Calculations on Os at the Ti position (Os<sub>Ti</sub>) in rutile TiO<sub>2</sub> (charge +1, spin 3/2, about D2h symmetry, nucleus: Ti with 6 O at 1.91 to 2.01 Å, 3.6 Å from the atom with the most spin, mean of 4 alike) with HSE06 (remark: hardly checked against measurements for such a metal) yield a principal ⁴⁷Ti hyperfine value (smallest in size) of -0.05 MHz, a principal ⁴⁷Ti hyperfine value (middle in size) of -0.14 MHz, a principal ⁴⁷Ti hyperfine value (largest in size) of -0.64 MHz and a core-polarization part of the isotropic ⁴⁷Ti hyperfine coupling of 0.18 MHz.